Ag2 Al1 Y1 (No. 194) | hybrid DFT (HSE06) | calculated bandgap: 0.00 eV